Computed values

compound  system  method  remark  result
interstitial H in non-crystalline In-Mg oxide of metal ratio In:Mg = 5:1  number of atoms: 145, sample index: 3  DFT-HSE06  a learned potential made the glass; the activation energy is too high, to judge by measurements on In-Ga-Zn oxides  macroscopic migration barrier, highest saddle on the easiest long-range path minus deepest-site energy, q = +1 1.39 eV
interstitial H in amorphous In-Ga-Zn oxide (In:Ga:Zn = 2:2:1)  168-atom sample no. 8  DFT-r2SCAN  a learned potential made the glass; the activation energy is too high, to judge by measurements  macroscopic migration barrier, highest saddle on the easiest long-range path minus deepest-site energy, q = +1 1.05 eV
H interstitial defect in a low-density amorphous InGaZnO4 network (4.75 g cm⁻³)  number of atoms: 168, sample index: 3  HISS  a learned potential made the glass; the activation energy is too high, to judge by measurements  macroscopic migration barrier, highest saddle on the easiest long-range path minus deepest-site energy, q = +1 1.74 eV
H interstitial in 4:1:1 (In:Sn:Zn) amorphous In-Sn-Zn oxide  number of atoms: 150, sample index: 1  DD-PBE0  a learned potential made the glass; the activation energy is too high, to judge by measurements on In-Ga-Zn oxides  macroscopic migration barrier, highest saddle on the easiest long-range path minus deepest-site energy, q = +1 1.28 eV
H interstitial in 4:1:1 (In:Ga:Zn) amorphous In-Ga-Zn oxide  number of atoms: 174, sample index: 7  DFT-r2SCAN  a learned potential made the glass; the activation energy is too high, to judge by measurements; corrected for the glass's own relaxation  macroscopic migration barrier, highest saddle on the easiest long-range path minus deepest-site energy, q = +1 0.95 eV
interstitial H in non-crystalline In-Hf oxide of metal ratio In:Hf = 5:1  sample-averaged value  DFT-HSE06  a learned potential made the glass; the activation energy is too high, to judge by measurements on In-Ga-Zn oxides  macroscopic migration barrier, highest saddle on the easiest long-range path minus deepest-site energy, q = +1 1.35 eV
oxygen vacancy (V_O) in amorphous indium gallium zinc oxide with In:Ga:Zn = 3:1:1  number of atoms: 168, sample index: 4  HISS  a learned potential made the glass; not checked against measurements  macroscopic migration barrier, highest saddle on the easiest long-range path minus deepest-site energy, q = +2 1.58 eV
interstitial hydrogen in amorphous SnO2  sample-averaged value  DD-PBE0  a learned potential made the glass; the activation energy is too high, to judge by measurements on In-Ga-Zn oxides  macroscopic migration barrier, highest saddle on the easiest long-range path minus deepest-site energy, q = +1 1.33 eV
interstitial H in amorphous Sn-Zn oxide (Sn:Zn = 1:1)  155-atom sample no. 4  HISS  a learned potential made the glass; the activation energy is too high, to judge by measurements on In-Ga-Zn oxides  macroscopic migration barrier, highest saddle on the easiest long-range path minus deepest-site energy, q = +1 1.49 eV
interstitial H in amorphous In-Ga-Zn oxide (In:Ga:Zn = 2:1:3)  162-atom sample no. 1  DFT-HSE06  a learned potential made the glass; the activation energy is too high, to judge by measurements  macroscopic migration barrier, highest saddle on the easiest long-range path minus deepest-site energy, q = +1 1.35 eV
interstitial H in amorphous In2O3 (in cells of 150 atoms)  number of atoms: 150, sample index: 5  HSE06 (relaxed in HSE06)  a learned potential made the glass; the activation energy is too high, to judge by measurements on In-Ga-Zn oxides  macroscopic migration barrier, highest saddle on the easiest long-range path minus deepest-site energy, q = +1 1.27 eV